{"formula": "α-cristobalite SiO2(101) surface with a single-silanol density of 4.9 nm⁻²", "case": "reaction O-Si(nPr)(OMe)2* + H2O → O-Si(OH)(OMe)2* + C3H8 (co-reactant's ligand exchange; following O-H* + Si(nPr)(OMe)3 → O-Si(nPr)(OMe)2* + MeOH; the grafted Si is bonded to one O of the surface), surface supercell of 1.63 nm²", "xc": "r2SCAN+rVV10", "transition-state interatomic distance of the H–C bond made in the reaction [Å]": 1.33, "transition-state interatomic distance of the Si–O bond made in the reaction [Å]": 1.89, "TS bond length of the O–H bond that is cleaved [Å]": 1.28, "TS bond length of the Si–C bond that is cleaved [Å]": 2.16, "lower bound on the size of the imaginary frequency along the reaction coordinate at the TS [cm⁻¹]": 1085}